First-principles data

Crystal & System & Method & Remark & A$_{iso}$(¹⁷⁷Hf) [MHz] & ¹⁷⁷Hf anisotropic hyperfine parameter b (A∥ = a + 2b) [MHz] \\
\hline
monoclinic hafnium dioxide & point defect Cu$_\text{Hf}$, charge +1, spin 1, about C1 symmetry, nucleus: Hf with 7 O at 2.06 to 2.17 Å, 4.44 Å from the atom with the most spin & HSE06 & hardly checked against measurements for such a metal; a lower, rearranged state exists; the ground state is unsure; the isotropic part lacks core polarization & -11.9 & 0.34 \\